{"compound": "Br4GaNp", "space_group": "#74", "method": "r²SCAN+rVV10", "net magnetic moment [μB/atom]": 0.0}
{"compound": "NbTa4Ti", "space_group": "#164", "method": "r2SCAN", "net magnetic moment [μB/atom]": 0.1}
{"compound": "CoMn3Ti4", "space_group": "#47", "method": "r2SCAN", "net magnetic moment [μB/atom]": 0.4}
{"compound": "AgCuF3", "space_group": "P21/c", "method": "r2SCAN", "net magnetic moment [μB/atom]": 0.0}
{"compound": "MnNiPtGa", "space_group": "F-43m", "method": "r2SCAN", "net magnetic moment [μB/atom]": 1.2}
{"compound": "K4AgNp3O12", "space_group": "Im-3m", "method": "r2SCAN", "net magnetic moment [μB/atom]": 0.0}
{"compound": "Cu3Fe2Pd4", "space_group": "#12", "method": "r2SCAN", "net magnetic moment [μB/atom]": 0.8}
{"compound": "Al2MnO8W", "space_group": "#65", "method": "r²SCAN+U", "net magnetic moment [μB/atom]": 0.0}
{"compound": "AmI3O9", "space_group": "#14", "method": "r2SCAN", "net magnetic moment [μB/atom]": 0.5}
{"compound": "TlAgMnI4", "space_group": "I-4", "method": "r²SCAN+U+rVV10", "net magnetic moment [μB/atom]": 0.0}
{"compound": "CoHfY2", "space_group": "#62", "method": "r2SCAN", "net magnetic moment [μB/atom]": 0.0}
{"compound": "Ce6S12U", "space_group": "#148", "method": "r²SCAN+rVV10", "net magnetic moment [μB/atom]": 0.3}
{"compound": "Al2FeMnRh4", "space_group": "#123", "method": "r2SCAN", "net magnetic moment [μB/atom]": 1.1}
{"compound": "Tl2AgCuF8", "space_group": "P-1", "method": "r2SCAN", "net magnetic moment [μB/atom]": 0.0}
{"compound": "Y5Ir2Sn", "space_group": "I4/mcm", "method": "r2SCAN", "net magnetic moment [μB/atom]": 0.1}
{"compound": "Al3Fe2", "space_group": "#139", "method": "r2SCAN", "net magnetic moment [μB/atom]": 0.0}